DFT results

Q: What does r²SCAN+rVV10 give for I-adsorbed Au(100) (θ = 0.7 I/nm², initially adsorbate-free surface) (simulation cell with a 1.34 nm² cross-section parallel to the surface) (remark: from a provisional projection)?
A: The back-bond strength as mean ICOHP before modification, Au–Au bonds that stay intact at surface Au bonding to 1 added I is -0.71 eV and the mean ICOHP of remaining gold–gold back bonds after the modification at surface Au attached to 1 added I is -0.64 eV.